DFT results

We ran HSE06 hybrid DFT on the $\mathrm{Li_{Zr}}$ defect in monoclinic ZrO$_2$ (most stable configuration of each charge state) (remark: a charge isn't stable at this strain; not checked against measurements) and found that its formation enthalpy change of the defect in charge state -1 with +2% equibiaxial strain in the (001) plane, Fermi energy at the valence-band edge is -103 meV.
When the decomposition of SiHCl* into SiH* and Cl* over the Mo/Si-terminated (110) facet of MoSi$_2$ in its tetragonal phase is calculated with rev-vdW-DF2, the Si-Cl bond length in the transition state (breaking bond) is 2.56 Å, the absolute value of the transition-state imaginary frequency, frozen slab is 44 cm^-1, the net atomic Bader charges summed over the adsorbate in the transition state is -0.61 e and the change in forward activation energy on including zero-point energy is 0.01 eV.
When near-interface V_O, monoclinic HfO$_2$(001) on amorphous SiO$_2$ (site 1.7 Å inside monoclinic HfO$_2$, counted from interface 2, coordinated to 3 Hf) is calculated with r2SCAN meta-GGA (remark: one site in one model; one charge is only metastable; the same calculation in HSE06 missed its lab check), the E(0/-1) − E$_v$, m-HfO$_2$ is 4.71 eV, the E(0/-2) − E$_v$, m-HfO$_2$ is 4.75 eV and the E(-1/-2) − E$_v$, m-HfO$_2$ is 4.79 eV.
When the product complex of the gas-phase protolysis RhCp(CO)2 + HCl → RhCl(CO)2 + CpH (singlet spin state) is calculated with PBE0-D3(BJ)//ωB97X-D3(BJ) (remark: not checked against measurements), the relative enthalpy at 298 K (vs. separated reactants) is -18.1 kJ/mol.
When an O atom (bonded to 3 In; 3.04 Å from the defect) at an O vacancy holding one H (charge -1; as H on metal; the missing O was bonded to 2 In and 1 Ga; nearest metals In at 1.8 Å, Ga at 2.1 Å, In at 2.4 Å, In at 3.5 Å and Ga at 3.5 Å) in InGaZnO$_4$ (amorphous, quench rate = 270 K/ps) is calculated with HSE06 on r2SCAN geometries (remark: such values missed their lab check; a learned potential made the glass; it may ionize in a larger cell; metals trap two of the electrons, and in HSE06 such forms are almost never as stable as charge +1), the oxygen-17 quadrupolar coupling C_Q is 5.03 MHz.
We ran scalar-relativistic r2SCAN on the Si–I pair (neutral atoms, isolated) (lowest state found, classical two-body scattering using the repulsive portion of V(R), COM collision energy) (remark: not checked against measurements) and found that its momentum-transport cross section for collisions at 100 eV is 4.38 Å², its momentum-transport cross section for collisions at 300 eV is 2.52 Å², its momentum-transport cross section for collisions at 1000 eV is 1.28 Å² and its momentum-transport cross section for collisions at 3000 eV is 0.603 Å².
When a free-standing (011) film of 8 cation layers cut from polar orthorhombic (Pca21) Hf0.5Zr0.5O2 (polar axis c, Hf and Zr in alternate planes, with 1 NH3 taken up on each face per 37 Å² cell) is calculated with r2SCAN+rVV10 (remark: not checked against measurements; it may have no barrier to the lower form; only metastable), the mean M–(μ_1-NH$_2$) distance on the P+ side is 2.09 Å, the mean q$_{Bader}$ of NH$_2$ bound to 1 cation (P+ surface) is -0.61 e, the average bond length of 3-fold coordinated O at the positive polar surface is 2.11 Å, the average Bader charge of O_3c on the P+ surface is -1.31 e, the average M–OH distance for OH bridging 2 metal centers on the P+ side is 2.20 Å and the mean Bader charge of μ_2-OH on the face at the positive end of the polarization is -0.73 e.
We ran rev-vdW-DF2 on an adlayer of atomic Si on Si-terminated MnP-type RhSi(011) (axes b < a < c) (surface cell area 1.58 nm²) (remark: not checked against measurements) and found that its ΔE$_f$ per adsorbate at 0.6 nm^-2 vs. SiH$_4$(g) and H$_2$(g), mean is -0.57 eV, its ΔE$_f$ per adsorbate at 2.5 nm^-2 vs. SiH$_4$(g) and H$_2$(g), mean is -0.51 eV, its ΔE$_f$ per adsorbate at 7.6 nm^-2 vs. SiH$_4$(g) and H$_2$(g), mean is -0.37 eV, its ΔE$_f$ per adsorbate at 10.1 nm^-2 vs. SiH$_4$(g) and H$_2$(g), mean is -0.37 eV, its ΔE$_f$ per adsorbate at 12.6 nm^-2 vs. SiH$_4$(g) and H$_2$(g), mean is -0.36 eV and its ΔE$_f$ per adsorbate at 15.2 nm^-2 vs. SiH$_4$(g) and H$_2$(g), mean is -0.31 eV.